Computed values

With r²SCAN, we obtain for interstitial H near the interface of Si4O5N2 on Si(001) (0.5 Å into the Si from interface 2, bonded to 1 N at charge +1, bonded to 1 Si at charge -1) (remark: one site in one model; its depth differs with its charge; the same calculation in HSE06 missed its lab check) a U_eff (q = 0) of -0.62 eV.
With HISS, we obtain for a substitutional nitrogen impurity (N_O) in an amorphous oxide of In and Zn in the atomic ratio 1:1 (where the host O had one 1.96 Å bond to Zn and two bonds to In of 2.02 and 2.14 Å) (remark: a learned potential made the glass; not checked against measurements, and a related check on crystals missed; a single hole may be bound too weakly; one site in one model) an effective correlation energy U_eff of 0.71 eV.
With HSE, we obtain for V_O defect in the interface region of a-ZrO2 on a-Al2O3 (at a depth of 1.8 Å in amorphous ZrO2 from interface 1, 4-fold coordinated by Zr) (remark: one site in one model; a lower structure may be missing; this method missed its lab check) a U_eff (q = +1) of 0.04 eV.
Calculations on amorphous In-Ga-O (In:Ga = 3:1) containing one interstitial O2 molecule (at a site beside a void where it rests at charge 0 as a triplet O2 molecule, with O bonded to In at 2.64 Å, and O bonded to In at 2.51 Å, In at 2.51 Å) with HSE (remark: a learned potential made the glass; not checked against measurements, and a related check on crystals missed; one site in one model; includes a lasting rearrangement of the glass) yield an effective correlation energy U_eff of 1.01 eV.
With HISS, we obtain for a near-interface H interstitial at Al2O3 on GaN(0001) (Ga-polar (0001) GaN/Al2O3 interface #1, site 1.3 Å into GaN, 1-fold coordinated to N at q = +1, 1-fold to Ga at q = -1) (remark: one site in one model; the H stays a proton, with its electrons on the stack's own atoms; its depth differs with its charge; the same calculation in HSE06 missed its lab check) a U_eff (q = 0) of -1.07 eV.
With HISS, we obtain for a substitutional nitrogen impurity (N_O) in amorphous In-Ga-Zn-O of composition In:Ga:Zn = 1:3:2 (O site originally coordinated by three Ga at 1.86, 1.87 and 2.19 Å and one In at 2.30 Å) (remark: a learned potential made the glass; not checked against measurements, and a related check on crystals missed; a single hole may be bound too weakly; one site in one model; includes a lasting rearrangement of the glass) an effective correlation energy U_eff of -0.43 eV.
Calculations on O-vacancy defect near the interface of an amorphous SiO2 film on amorphous InGaZnO4 (model #2) (at a depth of 5.7 Å in amorphous SiO2 from interface 1, 2-fold coordinated by Si) with HISS (remark: one site in one model; the same calculation in HSE06 missed its lab check) yield a U_eff (q = +1) of -2.51 eV.
With r²SCAN, we obtain for an O vacancy near the interface of amorphous HfO2 on amorphous Al2O3 (1.7 Å into the amorphous HfO2 from interface 2, at a site bonded to 1 Al + 2 Hf) (remark: one site in one model; includes a wider rearrangement of the stack; the carrier is trapped on other atoms nearby; not converged with the cell's size; a lower structure may be missing; the same calculation in HSE06 missed its lab check) a U_eff (q = +1) of 0.82 eV.